First-principles data

Crystal & Symmetry & Case & Theory & Remark & Formation energy [eV] \\
\hline
In4GeS4 & Pa-3 & neutral In vacancy, site 24d at 0.04 0.56 0.73, In-rich & DFT-r2SCAN & ends as Ge on In's site beside a vacancy of Ge & 3.12 \\
Ta5GeB2 & I4/mcm, tetragonal & point defect V_Ge^{0}, Ge-rich & DFT-r2SCAN & ends as B on Ge's site beside a vacancy of B & 4.49 \\
C15 GdMg2 & - & point defect V_Gd^{0}, Gd-rich & DFT-r2SCAN & ends as Mg on Gd's site beside a vacancy of Mg & 1.74 \\
TaFeGe & Pnma, orthorhombic & point defect V_Ge^{0}, Ge-rich & DFT-r2SCAN & ends as Fe on Ge's site, 4.3 Å from a vacancy of Fe & 2.26 \\
InAlAs2 & R3m & neutral Al vacancy, Al-rich & r²SCAN+rVV10 & ends as As on Al's site beside a vacancy of As & 3.75 \\
Ag3BiCd2O6 & C2/m, monoclinic & point defect V_Cd^{0}, Cd-rich & DFT-r2SCAN & ends as Ag on Cd's site beside a vacancy of Ag & 4.04 \\
PrAgSn & P63mc & neutral Sn vacancy, Sn-rich & DFT-r2SCAN & ends as Ag on Sn's site, 3.3 Å from a vacancy of Ag & 2.70 \\
211 MAX phase Zr2AlC & - & point defect V_Zr^{0}, Zr-rich & DFT-r2SCAN & ends as Al on Zr's site beside a vacancy of Al & 4.24 \\
TiSnO4 & Cmmm, orthorhombic & point defect V_Ti^{0}, Ti-rich & DFT-r2SCAN & - & 15.14 \\
In8As7P & F-43m & neutral In vacancy, site 16e at 0.13 0.13 0.13, In-rich & r²SCAN+rVV10 & ends as As on In's site beside a vacancy of As & 3.17 \\
silicon carbide & P63mc, hexagonal & point defect V_C^{0}, Wyckoff position 2b at (1/3, 2/3, 0.36), in the C-rich limit & DFT-r2SCAN & - & 4.90 \\
L12-ordered CuAu3 & - & point defect V_Au^{0}, Au-rich & DFT-r2SCAN & ends as Cu on Au's site, 4.9 Å from a vacancy of Cu & 0.32 \\